Formula; Symmetry; Case; Method; Result
MnNiP2S6; -; 2D sheet, uniaxial ε = +2% along the shortest lattice translation; SevenNet-l3i5 (machine-learned potential); "total energy per atom referenced to zero strain 1.603 meV atom⁻¹; 2D uniaxial stress σ (positive in tension) 0.839 N/m"
calcium cadmium bromide (CaCdBr4); P2/m; -3% [001] uniaxial strain; PET-OMAD-S+D3(BJ) (machine-learned potential); "total energy per atom referenced to zero strain 2.659 meV atom⁻¹; uniaxial stress σ (positive in tension) -0.999 GPa"
K2NiF4-type Sr2RuO4; -; -2.25% biaxial strain parallel to (001); MACE-MPA-0 (machine-learned potential); "total energy per atom referenced to zero strain 9.720 meV atom⁻¹; mean in-plane stress σ∥ (positive = tensile) -5.428 GPa"
yttrium lutetium fluoride (YLu2F9); P-3m1; +2% [11-20] uniaxial strain; SevenNet-l3i5 (machine-learned potential); "total energy per atom referenced to zero strain 2.213 meV atom⁻¹; uniaxial stress σ (positive in tension) 2.467 GPa"
calcium copper phosphide (CaCuP); P63/mmc; +1.5% [0001] uniaxial strain; PET-OMAD-S (machine-learned potential); "total energy per atom referenced to zero strain 0.929 meV atom⁻¹; uniaxial stress σ (positive in tension) 1.154 GPa"
lithium copper sulfide (LiCuS2); Pnnm; -4.5% biaxial strain parallel to (010); DFT-PBEsol; "total energy per atom referenced to zero strain 23.33 meV atom⁻¹; mean in-plane stress σ∥ (positive = tensile) -5.303 GPa"
MoO3; -; sheet, -1.6% biaxial strain in its plane; PET-OMAD-S (machine-learned potential); "total energy per atom referenced to zero strain 4.675 meV atom⁻¹; average in-plane stress σ2D (+ tensile, − compressive) -2.809 N/m"
4H-SiC; P63mc; +4.5% biaxial strain parallel to (0001); AM05; "total energy per atom referenced to zero strain 70.08 meV atom⁻¹; mean in-plane stress σ∥ (positive = tensile) 22.31 GPa"